Within r2SCAN+rVV10, CaHgI4 (P2/m, No. 10) is found to have a hole density of states mass of 1.8 m_e, an effective density of valence states at 300 K of 6.2e+19 per cm³ and a distance to the next valence band of 0.04 eV. Pr(HPO3)(H2PO2)·2H2O (P212121, No. 19) was studied in r2SCAN+rVV10, where its hole density of states mass equals 5.8 m_e, its effective density of valence states at 300 K equals 3.5e+20 per cm³ and its distance to the next valence band equals 0.00 eV. Within r2SCAN, AgSO4·H2O (P-1) is found to have a hole density of states mass of 12 m_e, an effective density of valence states at 300 K of 1.1e+21 per cm³ and a distance to the next valence band of its spin of 0.01 eV. Within r2SCAN+U+rVV10, ordered CrBr0.5Cl1.5 (Pm, No. 6) is found to have a hole density of states mass of 5.8 m_e, an effective density of valence states at 300 K of 3.5e+20 per cm³ and a distance to the next valence band of its spin of 0.02 eV. GeSe3Si (C2/m, No. 12) was studied in r2SCAN+rVV10, where its hole density of states mass equals 1.8 m_e, its effective density of valence states at 300 K equals 6e+19 per cm³ and its distance to the next valence band equals 0.37 eV. copper carbodiimide (Cmcm, No. 63) was studied in r2SCAN, where its hole density of states mass equals 2.4 m_e, its effective density of valence states at 300 K equals 9.6e+19 per cm³ and its distance to the next valence band of its spin equals 0.00 eV. Within r2SCAN+rVV10, CrPSe3S (C2/m) is found to have a hole density of states mass of 1.5 m_e, an effective density of valence states at 300 K of 4.5e+19 per cm³ and a distance to the next valence band of its spin of 0.08 eV. Within r2SCAN+rVV10, AlBiSe (P21/m, No. 11) is found to have a hole density of states mass of 0.88 m_e, an effective density of valence states at 300 K of 2.1e+19 per cm³ and a distance to the next valence band of 0.33 eV.